Simulation summary

r2SCAN gives the (001) LuMo$_3$ surface in P4/nmm a surface energy of 0.8 J/m^2.